hydrogen-passivated silicon (111) surface, reaction SnCl4(g) + H* → SnCl3* + HCl(g) (exchange with a surface group; the two bonds swap partners) at a surface Si atom, in-plane supercell area of 1.15 nm²
functional: rev-vdW-DF2//r2SCAN+rVV10
remark: not checked against measurements; other bonds change too
Ea (from the adsorbed state): 1.54 eV
transition state energy ETS referenced to the non-interacting reactants: 1.18 eV
ΔE‡_rev (adsorbed products → TS): 1.78 eV
effective activation barrier E_eff (maximum height of any state above any preceding state, desorption included): 1.55 eV

methylated a-SiO2 representing SiOCH, with surface densities of 2.8 nm⁻² for Si-CH3 and 1.4 nm⁻² for OH, reaction O-H* + SiH3(NiPr2) → O-SiH2(NiPr2)* + H2 (SiH3(NiPr2) = (diisopropylamino)silane), A = 1.45 nm² per cell
functional: rev-vdW-DF2//r2SCAN+rVV10
remark: r2SCAN+rVV10 missed its lab check on barriers; one patch of a glass that a learned potential made; the slab may have a lower form
Ea from the adsorbed state: 1.58 eV
ΔETS (vs. separated reactants): 0.89 eV

OH-terminated amorphous HfO2 (6.7 OH nm⁻²), reaction O-H* + MoCl5 → O-MoCl4* + HCl at a full inhibitor layer of acetylacetone (enol) (bound by Hacac + OH* → C5H7O2* + H2O; 3.3 per nm²), less one molecule per cell,, A = 1.19 nm² per cell
functional: HSE06-D3(BJ)//r2SCAN+rVV10
remark: not checked against measurements; its electronic state is in doubt; one patch of a glass that a learned potential made
Ea from the adsorbed state: 0.22 eV

chlorine-covered silicon (001)-2×1 surface with a single subsurface germanium atom immediately under the reacting site, reaction SiCl2(g) + Cl* → SiCl3* (insertion in a surface bond) at a surface Si atom, A = 2.36 nm² per surface cell
functional: ωB97M-V//r2SCAN+rVV10 with a CCSD(T) cluster correction
remark: not checked against measurements
activation barrier from the adsorbed state: 0.54 eV
relative energy of the transition state (zero = separated reactants): 0.24 eV
energy barrier of the reverse step: 1.87 eV
effective energy barrier (largest climb from any state to any later state on the path): 0.54 eV

β-Si3N4(0001) with surface group densities of 6.0 nm⁻² for NH2 and 6.0 nm⁻² for NH, etch step (*N)2(*NH)SiBr + HF(g) → (*N)2SiBrF···*NH2 (HF adding across the Si-N back bond (to *NH)), simulation cell of 1.50 nm²
functional: HSE06-D3(BJ)//r2SCAN+rVV10 with a ωB97M-V cluster correction
remark: r2SCAN+rVV10 missed its lab check on barriers; a higher saddle may lie on the way
energy barrier from the adsorbed reactants to the transition state: 1.56 eV
transition state energy ETS referenced to the free reactants: 0.93 eV